Calculated properties

With r²SCAN, we obtain for MgHg4Se2Te3 (space group R3m) a softest optical mode frequency at q = 0 (negative if unstable) of 16.19 1/cm. With AM05, we obtain for ordered Sr₀.₇₅Ca₀.₂₅O (space group Cmmm, No. 65) (remark: doubtful) an electron effective mass m* of 0.53 m₀.